Simulation summary

| Crystal | Space group | Functional | Total magnetic moment per atom [μ_B/atom] |
|---|---|---|---|
| NbTaO₄ | No. 4 | HSEsol | 0.00 |
| RuEu₂H₆ | No. 225 | r²SCAN | 1.56 |